Calculated properties

We ran r2SCAN+rVV10 on TiO2 in the rutile structure with Ti partially replaced by Ta and Li (3 and 1, respectively, in 16 formula units) (lowest arrangement found, stress-free, space group Cm) (remark: not checked against measurements; the rutile cell can't hold a distortion that may lower it) and found that its maximum O displacement from the ideal position is 0.12 Å.

When Hf-doped BaZrO3 perovskite (2 Hf replacing Zr per 8 f.u.) (one quasi-random cell, stress-free, space group Cmcm) is calculated with r2SCAN+rVV10 (remark: not checked against measurements; its symmetry isn't settled), the maximum O displacement from the ideal position is 0.04 Å.